Simulation summary

We ran RPBE on grain boundary diffusion of Mn along the Σ5 (210)[001] symmetric tilt grain boundary in fcc Cu (remark: the same calculation in r2SCAN missed its lab check) and found that its ΔE_sub of Mn relative to the most stable Mn state there is 0.00 eV, its energy of substitutional Mn paired with an Cu-site vacancy, relative to the lowest-energy Mn state there is 0.16 eV and its relative energy of the Mn interstitial or interstitialcy, referenced to the most stable Mn state there is 0.18 eV.